Computed values

According to PBEsol+DMFT, Nb2Mn3Ge (R-3m) has a largest persistent d-electron local moment in the paramagnet of 1.364 μ_B and an instantaneous d-shell moment (maximum over sites) of 2.401 μ_B.

According to PBEsol+DMFT, ScFe4Al8 (I4/mmm) has a largest persistent d-electron local moment in the paramagnet of 0.894 μ_B and an instantaneous d-shell moment (maximum over sites) of 1.865 μ_B.

According to PBEsol+DMFT, a neutral In-on-Ti antisite in Hf2TiInN (P4/mmm) (30-atom cell) has a largest persistent d-electron local moment in the paramagnet of 0.378 μ_B and an instantaneous d-shell moment (maximum over sites) of 1.584 μ_B.

At the PBEsol+DMFT level, Mg6Nb4O15F (Cm) shows a largest persistent d-electron local moment in the paramagnet of 0.885 μ_B and an instantaneous d-shell moment (maximum over sites) of 1.503 μ_B.

According to PBEsol+DMFT, neutral antisite aluminum on the zirconium sublattice in Zr2FeAl3 (R-3m) (24-atom cell) has a largest persistent d-electron local moment in the paramagnet of 1.444 μ_B and an instantaneous d-shell moment (maximum over sites) of 2.162 μ_B.

According to PBEsol+DMFT, Rb3RhF6 (P-1) has a largest persistent d-electron local moment in the paramagnet of 0.023 μ_B and an instantaneous d-shell moment (maximum over sites) of 0.790 μ_B.

According to PBEsol+DMFT, gallium incorporated on the antimony sublattice in Pd5Cu2Sb (Fmmm) (1 in 4) has a largest persistent d-electron local moment in the paramagnet of 0.022 μ_B and an instantaneous d-shell moment (maximum over sites) of 0.642 μ_B.

At the PBEsol+DMFT level, a (100)-oriented MnPt7Si2 surface (I4/mmm) (3.9 Å film) (remark: not the ground state) shows a largest persistent d-electron local moment in the paramagnet of 4.194 μ_B and an instantaneous d-shell moment (maximum over sites) of 4.265 μ_B.

At the PBEsol+DMFT level, L10 NiFe (P4/mmm) shows a largest persistent d-electron local moment in the paramagnet of 2.094 μ_B and an instantaneous d-shell moment (maximum over sites) of 2.509 μ_B.

At the PBEsol+DMFT level, a neutral missing zirconium atom (site 1 of 4) in Zr4VCN4 (P1) (30-atom cell) shows a largest persistent d-electron local moment in the paramagnet of 0.374 μ_B and an instantaneous d-shell moment (maximum over sites) of 1.843 μ_B.

At the PBEsol+DMFT level, FeCoNi2 (P4/mmm) shows a largest persistent d-electron local moment in the paramagnet of 2.378 μ_B and an instantaneous d-shell moment (maximum over sites) of 2.663 μ_B.

According to PBEsol+DMFT, chlorine incorporated on the sulfur sublattice in FeSeS (P2_1/c) (1 in 8) has a largest persistent d-electron local moment in the paramagnet of 0.168 μ_B and an instantaneous d-shell moment (maximum over sites) of 1.546 μ_B.

According to PBEsol+DMFT, Co3NiAl4 (P4/mmm) has a largest persistent d-electron local moment in the paramagnet of 0.230 μ_B and an instantaneous d-shell moment (maximum over sites) of 1.326 μ_B.

At the PBEsol+DMFT level, chlorine incorporated on the selenium sublattice in CsCrSe2 (R-3m) (1 in 14) shows a largest persistent d-electron local moment in the paramagnet of 3.625 μ_B and an instantaneous d-shell moment (maximum over sites) of 3.778 μ_B.

According to PBEsol+DMFT, NaCrSi2O6 (C2/c) has a largest persistent d-electron local moment in the paramagnet of 2.943 μ_B and an instantaneous d-shell moment (maximum over sites) of 3.072 μ_B.

At the PBEsol+DMFT level, CsCl-type CoSi (Pm-3m) shows a largest persistent d-electron local moment in the paramagnet of 0.257 μ_B and an instantaneous d-shell moment (maximum over sites) of 1.311 μ_B.

At the PBEsol+DMFT level, CoMnVS4 (Cm) shows a largest persistent d-electron local moment in the paramagnet of 1.002 μ_B, an instantaneous d-shell moment (maximum over sites) of 2.060 μ_B and a quasiparticle mass enhancement of 2.110.

At the PBEsol+DMFT level, MnFe2Co3 (Cmmm) shows a largest persistent d-electron local moment in the paramagnet of 2.351 μ_B and an instantaneous d-shell moment (maximum over sites) of 2.902 μ_B.

According to PBEsol+DMFT, the (110) surface of LiZrRhPb (F-43m) (6.9 Å film) has a largest persistent d-electron local moment in the paramagnet of 0.041 μ_B, an instantaneous d-shell moment (maximum over sites) of 1.208 μ_B and a quasiparticle mass enhancement of 1.018.

At the PBEsol+DMFT level, a (101)-oriented LaCoSb2 surface (P4/nmm) (4.0 Å film) shows a largest persistent d-electron local moment in the paramagnet of 0.506 μ_B, an instantaneous d-shell moment (maximum over sites) of 1.498 μ_B and a quasiparticle mass enhancement of 1.546.

According to PBEsol+DMFT, Nb substituting for In in zinc-blende InAs (F-43m) (12.5% Nb) has a largest persistent d-electron local moment in the paramagnet of 1.644 μ_B and an instantaneous d-shell moment (maximum over sites) of 2.202 μ_B.

At the PBEsol+DMFT level, a (100)-oriented LaNi2SnP surface (P4/nmm) (4.3 Å film) shows a largest persistent d-electron local moment in the paramagnet of 0.098 μ_B, an instantaneous d-shell moment (maximum over sites) of 1.024 μ_B and a quasiparticle mass enhancement of 1.224.

According to PBEsol+DMFT, neutral antisite magnesium on the gallium sublattice in Mg2Co3Ga (R-3m) (24-atom cell) has a largest persistent d-electron local moment in the paramagnet of 0.707 μ_B and an instantaneous d-shell moment (maximum over sites) of 1.500 μ_B.

At the PBEsol+DMFT level, a (110)-oriented FeCo2Pt surface (P4mm) (5.6 Å film) shows a largest persistent d-electron local moment in the paramagnet of 2.726 μ_B and an instantaneous d-shell moment (maximum over sites) of 2.898 μ_B.